* cross-layer S_SeV_Se complex in suspended monolayer 2H-WSe2: r2SCAN+rVV10 stable charge state at midgap Fermi level 0.00 e
* iodine ad-atom on a single freestanding sheet of 2H-phase MoSe2: r2SCAN+rVV10 stable charge state at midgap Fermi level 0.00 e
* N adatom on freestanding monolayer 1T-PtS2: r2SCAN+rVV10 stable charge state at midgap Fermi level 0.00 e
* OH2_S defect in free-standing single-layer 2H-MoS2: r2SCAN+rVV10 stable charge state at midgap Fermi level 0.00 e
* extra Ni atom on the S side of free-standing Janus monolayer WSSe in the 2H phase: r2SCAN+rVV10 stable charge state at midgap Fermi level 0.00 e
* adatom of Ni on free-standing pentagonal monolayer PdS2: HSE06 stable charge state at midgap Fermi level 0.00 e, largest stable q (signed) 0.00 e, minimum stable defect charge q_min -1 e
* Al replacing one P atom in isolated phosphorene: rev-vdW-DF2 stable charge state at midgap Fermi level 0.00 e
* freestanding β-phase ZrNCl monolayer with one Cl atom replaced by P: rev-vdW-DF2 (remark: a further charge may be stable) stable charge state at midgap Fermi level 0.00 e